[r²SCAN] Li₂YScTe₄ (Imma): formation energy = -1.47 eV per atom
[r²SCAN] MgCo₂Si (Fm-3m): volume = 11.2 Å³ per atom
[r²SCAN] Ti₂Co₂Cu₂InAl (P-4m2): volume = 13.5 Å³ per atom
[AM05] PbZn₂O₃ (Immm), at 2.5 GPa: calculated smallest direct gap = 1.869 eV
[r²SCAN] Mn₂Rh₅Cu (I4/mmm) (remark: not the ground state): net magnetic moment = 0.10 μB per atom
[PBEsol] Ru₉Co (P-6m2): net magnetic moment = 0.13 μB per atom
[r2SCAN+D3(BJ)] C₄H₁₂F₄O₂Se₂Sn₂ (P-1), +1.2% uniaxial strain along [100]: calculated band gap = 4.04 eV
[LDA] FePt₂Ni (P4/mmm): orbital moment of the most magnetic element = 0.091 μB